DFT-PBEsol run on tetragonal Zn3S2Se (space group I-4m2) finished: enthalpy of formation = -0.77 eV per atom